HSE predicts that the point defect Zn_Sn in rutile SnO2 (charge -1, spin 1/2, about Cs symmetry, nucleus: Sn with 6 O at 2.02 to 2.09 Å, 4.82 Å from the atom with the most spin, mean of 2 alike) has a net spin on the atom (in its Voronoi cell) of 0.000 electrons.

r²SCAN gives Sn_Hf–H_i in monoclinic HfO2 [P21/c] (total spin moment of 1 μB in the -2 charge state and 0 μB in the -3 charge state) (remark: one charge is never the lowest (negative U); the pair isn't bound at some charges; such values missed their lab check) a relaxation energy (charge -2, from the geometry of charge -3) of 1.17 eV, a Huang Rhys factor (charge -2, from the geometry of charge -3) of 33, an effective phonon energy (charge -2, along the -2/-3 configuration coordinate) of 30 meV, a relaxation energy (charge -3, from the geometry of charge -2) of 1.07 eV, a Huang Rhys factor (charge -3, from the geometry of charge -2) of 32 and an effective phonon energy (charge -3, along the -2/-3 configuration coordinate) of 28 meV.

transition-state theory with Eckart tunneling on ωB97M-V//ωB97X-D3(BJ) predicts that the gas-phase addition RuO4 + SiCl(CH3)3 → RuO3(Si(CH3)3(O))Cl (remark: not checked against measurements; may be far slower at low pressure) has a log10 of the reaction probability per collision (100 °C, high-pressure limit) of -25.0, a log10 of the reaction probability per collision (200 °C, high-pressure limit) of -20.7, a log10 of the reaction probability per collision (300 °C, high-pressure limit) of -18.0 and a log10 of the reaction probability per collision (400 °C, high-pressure limit) of -16.0.

rev-vdW-DF2 gives N2H4 adsorbed on Rh(111) precovered with hexafluoroacetylacetonate at 1.3 per nm² (1.57 nm² cell, hfac: hexafluoroacetylacetonate) (remark: this method missed its lab check on clean surfaces; the clean surface's cell may differ in width) a change in adsorption energy from the clean surface (positive if weaker) of -0.60 eV.

ωB97M-V//ωB97X-D3(BJ) gives the dissociation of gaseous Mn(NH2)(CO)3⁻ into Mn(CO)3⁻ and NH2 (remark: not checked against measurements; the double hybrid and the other functionals disagree; a ground state's spin is unsure; spin-contaminated) a dissociation energy at 0 K of 3.61 eV.

r2SCAN+rVV10 gives HCl/m-WO3(001) at a coverage of 5.5 HCl per nm², starting from the clean surface (1.08 nm² supercell) (remark: from a provisional projection) a mean Cl-W ICOHP (added Cl bonded to 1 W) of -3.99 eV and a mean Cl-W bond order ICOBI (added Cl bonded to 1 W) of 0.64.

r2SCAN on r2SCAN+rVV10 geometries predicts that an unsupported (100) nanosheet comprising 6 cationic layers of orthorhombic Pca21-HfO2 (polar axis along c, 1×2 supercell, clean surfaces, 2 Sc substituting for Hf in the outermost cation layer, 1 O vacancy, both per 51 Å² supercell) (remark: not checked against measurements) has a solution energy (taking up bixbyite Sc2O3 and giving off monoclinic HfO2) of -0.010 eV per Sc and a change on doping in the vacuum-level step (face near the dopants minus far face) of -0.43 eV.

GGA-PBEsol gives the band of the skeletal bend at CH bonded to two C and Co (mixed with the antisymmetric Co-C stretch of CH bonded to two C and Co; 2 modes per cell) at the reacting site after the step CoCp(CO)2 → Co(C5H5)(CO)* + CO* on pristine Ru(0001) (1.0 nm² surface cell) (remark: such values missed their lab check in r2SCAN+rVV10; the product may have lower forms) a harmonic wavenumber (intensity-weighted mean) of 577 cm-1.

HISS predicts that the point defect Zn_Al in α-Al2O3 (total spin moment of 1 μB in the 0 charge state and 0 μB in the -1 charge state) (remark: such values missed their lab check) has an emission width at 0 K (electron capture at charge 0) of 0.80 eV.

PBEsol on HSE06 geometries gives an N vacancy (charge +1; 4.2 Å into the amorphous Si3N4 from the interface; nearest its centre are Si at 1.3 Å, Si at 1.7 Å and N at 2.4 Å) in a stack of Si3N4/Si(111) (remark: atoms' shifts narrowly missed their lab check; one small model of the interface; atoms move off their sites) an initial-state N 1s binding-energy shift caused by the defect (one atom 2.7 Å from the defect's centre, the higher in value of 2 sorts there) of 0.38 eV, an initial-state N 1s binding-energy shift caused by the defect (one atom 2.9 Å from the defect's centre) of 0.07 eV, an initial-state Si 2p binding-energy shift caused by the defect (one atom 3.1 Å from the defect's centre, the lower in value of 2 sorts there) of 0.00 eV, an initial-state Si 2p binding-energy shift caused by the defect (one atom 3.1 Å from the defect's centre, the higher in value of 2 sorts there) of 0.48 eV, an initial-state N 1s binding-energy shift caused by the defect (one atom 3.2 Å from the defect's centre) of -1.64 eV and an initial-state N 1s binding-energy shift caused by the defect (one atom 3.3 Å from the defect's centre, the lower in value of 2 sorts there) of 0.03 eV.

harmonic transition-state theory on RPBE//rev-vdW-DF2 gives the reaction acac* → CH3C(CH)O* + CH3CO* on Co/Si-terminated CoSi2(110) (acac: acetylacetonate) a log10 of the forward rate constant in s⁻¹ (200 °C) of 8.5, a log10 of the forward rate constant in s⁻¹ (300 °C) of 9.4, a log10 of the forward rate constant in s⁻¹ (400 °C) of 10.1 and a log10 of the backward rate constant in s⁻¹ (300 °C, per site at unit coverages) of 5.9.

r²SCAN gives an H atom (neighbours In at 1.89 Å (which has 4 O), In at 2.08 Å (5 O); nearest O at 2.67 and 2.85 Å) at an O vacancy holding one H (charge +1; as H on metal; the missing O was bonded to 3 In and 1 Zn; nearest metals In at 2.0 Å, Zn at 2.2 Å, In at 2.2 Å, In at 2.7 Å and Zn at 3.3 Å) in amorphous In-Zn oxide (In:Zn = 2:1) (remark: such values missed their lab check, which had only other elements; a learned potential made the glass) a quadrupole coupling C_Q of ²H of 0.041 MHz and a field-gradient asymmetry η of 0.47.